Calculated properties

G0W0@ωB97X-D3(BJ)//ωB97X-D3(BJ) run on gaseous Nb(vinyl)F4, name: tetrafluoro(vinyl)niobium (remark: not checked against measurements) finished: ionization energy of occupied level 7, counted from the highest, degenerate levels grouped = 15.7 eV, ionization energy of occupied level 8, counted from the highest, degenerate levels grouped = 16.1 eV, ionization energy of occupied level 9, counted from the highest, degenerate levels grouped = 16.7 eV, ionization energy of occupied level 10, counted from the highest, degenerate levels grouped = 16.9 eV, ionization energy of occupied level 11, counted from the highest, degenerate levels grouped = 17.0 eV, ionization energy of occupied level 12, counted from the highest, degenerate levels grouped = 17.5 eV
G0W0@ωB97X-D3(BJ)//ωB97X-D3(BJ) run on gaseous OEt, name: ethoxyl radical (remark: not checked against measurements; a structure keeps a stray imaginary mode) finished: ionization energy of occupied level 7, counted from the highest, degenerate levels grouped = 14.8 eV, ionization energy of occupied level 8, counted from the highest, degenerate levels grouped = 15.1 eV, ionization energy of occupied level 9, counted from the highest, degenerate levels grouped = 15.9 eV, ionization energy of occupied level 10, counted from the highest, degenerate levels grouped = 16.3 eV, ionization energy of occupied level 11, counted from the highest, degenerate levels grouped = 16.3 eV, ionization energy of occupied level 12, counted from the highest, degenerate levels grouped = 17.2 eV
G0W0@ωB97X-D3(BJ)//ωB97X-D3(BJ) run on gaseous TaCl4(NHMe), name: tetrachloro(methylamido)tantalum (remark: not checked against measurements) finished: ionization energy of occupied level 7, counted from the highest, degenerate levels grouped = 13.1 eV, ionization energy of occupied level 8, counted from the highest, degenerate levels grouped = 13.5 eV, ionization energy of occupied level 9, counted from the highest, degenerate levels grouped = 13.5 eV, ionization energy of occupied level 10, counted from the highest, degenerate levels grouped = 13.7 eV, ionization energy of occupied level 11, counted from the highest, degenerate levels grouped = 14.0 eV, ionization energy of occupied level 12, counted from the highest, degenerate levels grouped = 14.4 eV
G0W0@ωB97X-D3(BJ)//ωB97X-D3(BJ) run on gaseous AlI2, name: aluminium diiodide (remark: not checked against measurements) finished: ionization energy of occupied level 7, counted from the highest, degenerate levels grouped = 11.6 eV, ionization energy of occupied level 8, counted from the highest, degenerate levels grouped = 13.3 eV, ionization energy of occupied level 9, counted from the highest, degenerate levels grouped = 13.8 eV, ionization energy of occupied level 10, counted from the highest, degenerate levels grouped = 21.2 eV, ionization energy of occupied level 11, counted from the highest, degenerate levels grouped = 21.5 eV
G0W0@ωB97X-D3(BJ)//ωB97X-D3(BJ) run on gaseous SiF2(OiPr), name: difluoro(isopropoxo)silicon (remark: not checked against measurements) finished: ionization energy of occupied level 7, counted from the highest, degenerate levels grouped = 14.2 eV, ionization energy of occupied level 8, counted from the highest, degenerate levels grouped = 14.3 eV, ionization energy of occupied level 9, counted from the highest, degenerate levels grouped = 15.4 eV, ionization energy of occupied level 10, counted from the highest, degenerate levels grouped = 15.6 eV, ionization energy of occupied level 11, counted from the highest, degenerate levels grouped = 15.7 eV, ionization energy of occupied level 12, counted from the highest, degenerate levels grouped = 16.2 eV
G0W0@ωB97X-D3(BJ)//ωB97X-D3(BJ) run on gaseous Si(nBu)Cl3, name: butyltrichlorosilane finished: ionization energy of occupied level 7, counted from the highest, degenerate levels grouped = 13.2 eV, ionization energy of occupied level 8, counted from the highest, degenerate levels grouped = 13.6 eV, ionization energy of occupied level 9, counted from the highest, degenerate levels grouped = 14.5 eV, ionization energy of occupied level 10, counted from the highest, degenerate levels grouped = 14.6 eV, ionization energy of occupied level 11, counted from the highest, degenerate levels grouped = 15.2 eV, ionization energy of occupied level 12, counted from the highest, degenerate levels grouped = 15.3 eV
G0W0@ωB97X-D3(BJ)//ωB97X-D3(BJ) run on gaseous Ir(cod), name: (1,5-cyclooctadiene)iridium (remark: not checked against measurements) finished: ionization energy of occupied level 7, counted from the highest, degenerate levels grouped = 8.4 eV, ionization energy of occupied level 8, counted from the highest, degenerate levels grouped = 8.8 eV, ionization energy of occupied level 9, counted from the highest, degenerate levels grouped = 9.6 eV, ionization energy of occupied level 10, counted from the highest, degenerate levels grouped = 9.9 eV, ionization energy of occupied level 11, counted from the highest, degenerate levels grouped = 10.1 eV, ionization energy of occupied level 12, counted from the highest, degenerate levels grouped = 11.3 eV
G0W0@ωB97X-D3(BJ)//ωB97X-D3(BJ) run on gaseous TiCp2Cl, name: chlorobis(cyclopentadienyl)titanium (remark: not checked against measurements) finished: ionization energy of occupied level 7, counted from the highest, degenerate levels grouped = 10.6 eV, ionization energy of occupied level 8, counted from the highest, degenerate levels grouped = 11.1 eV, ionization energy of occupied level 9, counted from the highest, degenerate levels grouped = 13.2 eV, ionization energy of occupied level 10, counted from the highest, degenerate levels grouped = 13.3 eV, ionization energy of occupied level 11, counted from the highest, degenerate levels grouped = 14.0 eV, ionization energy of occupied level 12, counted from the highest, degenerate levels grouped = 14.0 eV
G0W0@ωB97X-D3(BJ)//ωB97X-D3(BJ) run on gaseous P(CF3)3, name: tris(trifluoromethyl)phosphine finished: ionization energy of occupied level 7, counted from the highest, degenerate levels grouped = 17.6 eV
G0W0@ωB97X-D3(BJ)//ωB97X-D3(BJ) run on gaseous imidazole finished: ionization energy of occupied level 7, counted from the highest, degenerate levels grouped = 18.9 eV, ionization energy of occupied level 8, counted from the highest, degenerate levels grouped = 19.6 eV
G0W0@ωB97X-D3(BJ)//ωB97X-D3(BJ) run on gaseous Ni(OAc), name: (acetato)nickel (remark: not checked against measurements) finished: ionization energy of occupied level 7, counted from the highest, degenerate levels grouped = 10.7 eV, ionization energy of occupied level 8, counted from the highest, degenerate levels grouped = 10.9 eV, ionization energy of occupied level 9, counted from the highest, degenerate levels grouped = 11.3 eV, ionization energy of occupied level 10, counted from the highest, degenerate levels grouped = 11.4 eV, ionization energy of occupied level 11, counted from the highest, degenerate levels grouped = 11.8 eV, ionization energy of occupied level 12, counted from the highest, degenerate levels grouped = 13.5 eV
G0W0@ωB97X-D3(BJ)//ωB97X-D3(BJ) run on gaseous RhS2, name: rhodium disulfide (remark: not checked against measurements; a ground state's spin is unsure; a species has a lower, rearranged form) finished: ionization energy of occupied level 7, counted from the highest, degenerate levels grouped = 10.4 eV, ionization energy of occupied level 8, counted from the highest, degenerate levels grouped = 10.9 eV, ionization energy of occupied level 9, counted from the highest, degenerate levels grouped = 11.5 eV, ionization energy of occupied level 10, counted from the highest, degenerate levels grouped = 12.1 eV, ionization energy of occupied level 11, counted from the highest, degenerate levels grouped = 12.2 eV, ionization energy of occupied level 12, counted from the highest, degenerate levels grouped = 12.5 eV
G0W0@ωB97X-D3(BJ)//ωB97X-D3(BJ) run on gaseous Co(SiH3)(CO), name: carbonyl(silyl)cobalt (remark: not checked against measurements) finished: ionization energy of occupied level 7, counted from the highest, degenerate levels grouped = 11.0 eV, ionization energy of occupied level 8, counted from the highest, degenerate levels grouped = 11.3 eV, ionization energy of occupied level 9, counted from the highest, degenerate levels grouped = 11.4 eV, ionization energy of occupied level 10, counted from the highest, degenerate levels grouped = 16.4 eV, ionization energy of occupied level 11, counted from the highest, degenerate levels grouped = 16.5 eV, ionization energy of occupied level 12, counted from the highest, degenerate levels grouped = 16.7 eV
G0W0@ωB97X-D3(BJ)//ωB97X-D3(BJ) run on gaseous Bi(SH)2, name: bis(sulfanyl)bismuth (remark: not checked against measurements) finished: ionization energy of occupied level 7, counted from the highest, degenerate levels grouped = 11.2 eV, ionization energy of occupied level 8, counted from the highest, degenerate levels grouped = 13.5 eV, ionization energy of occupied level 9, counted from the highest, degenerate levels grouped = 14.1 eV, ionization energy of occupied level 10, counted from the highest, degenerate levels grouped = 17.7 eV, ionization energy of occupied level 11, counted from the highest, degenerate levels grouped = 18.5 eV, ionization energy of occupied level 12, counted from the highest, degenerate levels grouped = 21.9 eV
G0W0@ωB97X-D3(BJ)//ωB97X-D3(BJ) run on gaseous PtBr2(CO), name: dibromo(carbonyl)platinum (remark: not checked against measurements) finished: ionization energy of occupied level 7, counted from the highest, degenerate levels grouped = 12.5 eV, ionization energy of occupied level 8, counted from the highest, degenerate levels grouped = 12.8 eV, ionization energy of occupied level 9, counted from the highest, degenerate levels grouped = 13.8 eV, ionization energy of occupied level 10, counted from the highest, degenerate levels grouped = 14.2 eV, ionization energy of occupied level 11, counted from the highest, degenerate levels grouped = 17.8 eV, ionization energy of occupied level 12, counted from the highest, degenerate levels grouped = 18.6 eV
G0W0@ωB97X-D3(BJ)//ωB97X-D3(BJ) run on gaseous VOF2, name: difluorooxovanadium (remark: not checked against measurements) finished: ionization energy of occupied level 7, counted from the highest, degenerate levels grouped = 16.6 eV, ionization energy of occupied level 8, counted from the highest, degenerate levels grouped = 29.4 eV, ionization energy of occupied level 9, counted from the highest, degenerate levels grouped = 36.4 eV
G0W0@ωB97X-D3(BJ)//ωB97X-D3(BJ) run on gaseous NMe, name: methylnitrogen (remark: not checked against measurements) finished: ionization energy of occupied level 7, counted from the highest, degenerate levels grouped = 21.5 eV, ionization energy of occupied level 8, counted from the highest, degenerate levels grouped = 26.4 eV, ionization energy of occupied level 9, counted from the highest, degenerate levels grouped = 28.2 eV
G0W0@ωB97X-D3(BJ)//ωB97X-D3(BJ) run on gaseous n-C6H14, name: hexane finished: ionization energy of occupied level 7, counted from the highest, degenerate levels grouped = 13.5 eV, ionization energy of occupied level 8, counted from the highest, degenerate levels grouped = 13.5 eV, ionization energy of occupied level 9, counted from the highest, degenerate levels grouped = 14.2 eV, ionization energy of occupied level 10, counted from the highest, degenerate levels grouped = 14.7 eV, ionization energy of occupied level 11, counted from the highest, degenerate levels grouped = 15.1 eV, ionization energy of occupied level 12, counted from the highest, degenerate levels grouped = 15.5 eV
G0W0@ωB97X-D3(BJ)//ωB97X-D3(BJ) run on gaseous Ti(MeCp)Br3, name: tribromo(methylcyclopentadienyl)titanium (remark: not checked against measurements) finished: ionization energy of occupied level 7, counted from the highest, degenerate levels grouped = 11.7 eV, ionization energy of occupied level 8, counted from the highest, degenerate levels grouped = 13.4 eV, ionization energy of occupied level 9, counted from the highest, degenerate levels grouped = 13.8 eV, ionization energy of occupied level 10, counted from the highest, degenerate levels grouped = 14.1 eV, ionization energy of occupied level 11, counted from the highest, degenerate levels grouped = 14.4 eV, ionization energy of occupied level 12, counted from the highest, degenerate levels grouped = 14.7 eV
G0W0@ωB97X-D3(BJ)//ωB97X-D3(BJ) run on gaseous SiFClBr, name: bromochlorofluorosilyl radical (remark: not checked against measurements) finished: ionization energy of occupied level 7, counted from the highest, degenerate levels grouped = 14.0 eV, ionization energy of occupied level 8, counted from the highest, degenerate levels grouped = 15.8 eV, ionization energy of occupied level 9, counted from the highest, degenerate levels grouped = 16.3 eV, ionization energy of occupied level 10, counted from the highest, degenerate levels grouped = 16.6 eV, ionization energy of occupied level 11, counted from the highest, degenerate levels grouped = 19.1 eV, ionization energy of occupied level 12, counted from the highest, degenerate levels grouped = 24.9 eV
G0W0@ωB97X-D3(BJ)//ωB97X-D3(BJ) run on gaseous RuBr2(CO)3, name: dibromotricarbonylruthenium (remark: not checked against measurements) finished: ionization energy of occupied level 7, counted from the highest, degenerate levels grouped = 12.1 eV, ionization energy of occupied level 8, counted from the highest, degenerate levels grouped = 17.1 eV, ionization energy of occupied level 9, counted from the highest, degenerate levels grouped = 17.6 eV, ionization energy of occupied level 10, counted from the highest, degenerate levels grouped = 20.3 eV, ionization energy of occupied level 11, counted from the highest, degenerate levels grouped = 23.0 eV, ionization energy of occupied level 12, counted from the highest, degenerate levels grouped = 36.2 eV
G0W0@ωB97X-D3(BJ)//ωB97X-D3(BJ) run on gaseous Sb(CF3), name: (trifluoromethyl)antimony (remark: not checked against measurements) finished: ionization energy of occupied level 7, counted from the highest, degenerate levels grouped = 16.6 eV, ionization energy of occupied level 8, counted from the highest, degenerate levels grouped = 17.0 eV, ionization energy of occupied level 9, counted from the highest, degenerate levels grouped = 19.6 eV, ionization energy of occupied level 10, counted from the highest, degenerate levels grouped = 19.8 eV, ionization energy of occupied level 11, counted from the highest, degenerate levels grouped = 19.9 eV, ionization energy of occupied level 12, counted from the highest, degenerate levels grouped = 23.2 eV
G0W0@ωB97X-D3(BJ)//ωB97X-D3(BJ) run on gaseous GeCl2(NH2), name: amidodichlorogermanium (remark: not checked against measurements) finished: ionization energy of occupied level 7, counted from the highest, degenerate levels grouped = 13.0 eV, ionization energy of occupied level 8, counted from the highest, degenerate levels grouped = 13.3 eV, ionization energy of occupied level 9, counted from the highest, degenerate levels grouped = 13.7 eV, ionization energy of occupied level 10, counted from the highest, degenerate levels grouped = 14.1 eV, ionization energy of occupied level 11, counted from the highest, degenerate levels grouped = 14.5 eV, ionization energy of occupied level 12, counted from the highest, degenerate levels grouped = 17.5 eV